DFT-r2SCAN predicts that ilmenite-type ZnSnO3 (R-3) (+1% uniaxial strain along [0001], other dimensions held) (remark: doubtful) has a directionally averaged hole effective mass (harmonic mean) of 2.571 m₀.

MS0 gives CaK2Se2 (No. 164) (+0.8% biaxial strain in the (10-10) plane) (remark: doubtful) a directionally averaged hole effective mass (harmonic mean) of 2.614 m₀.

DFT-r2SCAN predicts that Al2TiO5 (No. 58) (on the lattice of Al2SiO5) has a directionally averaged hole effective mass (harmonic mean) of 2.703 m₀.

GFN1-xTB (tight binding) gives brookite TiO2 (Pbca) a directionally averaged hole effective mass (harmonic mean) of 3.042 m₀. When TiO2 (anatase, I41/amd) is measured, the hole mass is 0.8 m_e.

DFT-r2SCAN gives Ni2FeTaO6 (R3) (remark: doubtful) a directionally averaged hole effective mass (harmonic mean) of 2.606 m₀.

DFT-r2SCAN predicts that Cs2CdGeO4 (No. 82) (remark: doubtful) has a directionally averaged hole effective mass (harmonic mean) of 3.464 m₀.

WC+SOC predicts that Zn3Se2Te (I-4m2) has a directionally averaged hole effective mass (harmonic mean) of 0.138 m₀.

DFT (LDA) predicts that cubic WO3 (at 5 GPa) (remark: doubtful) has a directionally averaged hole effective mass (harmonic mean) of 1.655 m₀.